DFT results

Hf0.5Zr0.5O2, polar orthorhombic phase (Pca21), (011) film, +3% biaxial strain, Hf16Zr16O64 SQS cell, homogeneous polarization switching via the tetragonal phase by DFT (r2SCAN) (remark: not checked against measurements; the tetragonal structure is distorted) → half the switched polarization along c 40.1 μC/cm²
wurtzite AlN with Y on 8.33% of the cation sites, (0001) film at +1% biaxial strain, one quasi-random Al44Y4N48 cell, uniform polarization reversal through the layered hexagonal structure by DFT-PBEsol → half the switched polarization along c 120.5 μC/cm²